{"compound": "monoclinic Cs₂SiH₄F₂", "space_group": "C2/m, monoclinic", "method": "r2SCAN meta-GGA", "⟨V_Bader⟩(Cs) [Å³]": 34.8, "⟨V_Bader⟩(Si) [Å³]": 3.7, "⟨V_Bader⟩(H) [Å³]": 11.7, "⟨V_Bader⟩(F) [Å³]": 15.2}
{"compound": "orthorhombic lanthanum copper manganese selenide (La₂CuMnSe₅)", "space_group": "Cmc2₁, orthorhombic", "method": "r2SCAN meta-GGA", "⟨V_Bader⟩(La) [Å³]": 21.4, "⟨V_Bader⟩(Cu) [Å³]": 13.7, "⟨V_Bader⟩(Mn) [Å³]": 12.2, "⟨V_Bader⟩(Se) [Å³]": 28.9}
{"compound": "orthorhombic strontium hafnium nitride (SrHf₄N₆)", "space_group": "Cmcm, orthorhombic", "method": "r2SCAN meta-GGA", "⟨V_Bader⟩(Sr) [Å³]": 15.4, "⟨V_Bader⟩(Hf) [Å³]": 10.8, "⟨V_Bader⟩(N) [Å³]": 14.2}
{"compound": "hexagonal niobium gallium aluminum carbide (Nb₄GaAlC₂)", "space_group": "P6̄m2, hexagonal", "method": "r2SCAN meta-GGA", "⟨V_Bader⟩(Nb) [Å³]": 14.2, "⟨V_Bader⟩(Ga) [Å³]": 19.1, "⟨V_Bader⟩(Al) [Å³]": 18.1, "⟨V_Bader⟩(C) [Å³]": 11.0}
{"compound": "orthorhombic aluminum tantalum oxide (AlTaO₄)", "space_group": "Pbcn, orthorhombic", "method": "r2SCAN meta-GGA", "⟨V_Bader⟩(Al) [Å³]": 3.1, "⟨V_Bader⟩(Ta) [Å³]": 9.0, "⟨V_Bader⟩(O) [Å³]": 12.0}
{"compound": "tetragonal Ti-In-Al compound Ti₅In₂Al", "space_group": "I4/mmm, tetragonal", "method": "r2SCAN meta-GGA", "⟨V_Bader⟩(Ti) [Å³]": 14.8, "⟨V_Bader⟩(In) [Å³]": 24.1, "⟨V_Bader⟩(Al) [Å³]": 22.0}
{"compound": "CsAg2VO4", "space_group": "I-42m", "method": "r2SCAN meta-GGA", "⟨V_Bader⟩(Cs) [Å³]": 28.4, "⟨V_Bader⟩(Ag) [Å³]": 20.1, "⟨V_Bader⟩(V) [Å³]": 7.6, "⟨V_Bader⟩(O) [Å³]": 14.4}
{"compound": "orthorhombic lead protactinium fluoride (PbPa₂F₁₁)", "space_group": "Ibam, orthorhombic", "method": "r2SCAN meta-GGA", "⟨V_Bader⟩(Pb) [Å³]": 20.6, "⟨V_Bader⟩(Pa) [Å³]": 16.3, "⟨V_Bader⟩(F) [Å³]": 16.4}
{"compound": "hexagonal La-Sn-Bi compound La₁₀Sn₃Bi₃", "space_group": "P6̄2m, hexagonal", "method": "r2SCAN meta-GGA", "⟨V_Bader⟩(La) [Å³]": 29.5, "⟨V_Bader⟩(Sn) [Å³]": 43.6, "⟨V_Bader⟩(Bi) [Å³]": 43.5}
{"compound": "ZnVF6", "space_group": "C2/m", "method": "r²SCAN+U", "⟨V_Bader⟩(Zn) [Å³]": 8.4, "⟨V_Bader⟩(V) [Å³]": 6.5, "⟨V_Bader⟩(F) [Å³]": 14.5}
{"compound": "Sr2MnO4", "space_group": "P21/c", "method": "r²SCAN+U", "⟨V_Bader⟩(Sr) [Å³]": 16.7, "⟨V_Bader⟩(Mn) [Å³]": 8.6, "⟨V_Bader⟩(O) [Å³]": 15.4}
{"compound": "tetragonal Mn-Ni-Cu compound MnNi₉Cu₂", "space_group": "P4/mmm, tetragonal", "method": "r2SCAN meta-GGA", "⟨V_Bader⟩(Mn) [Å³]": 9.9, "⟨V_Bader⟩(Ni) [Å³]": 11.0, "⟨V_Bader⟩(Cu) [Å³]": 10.5}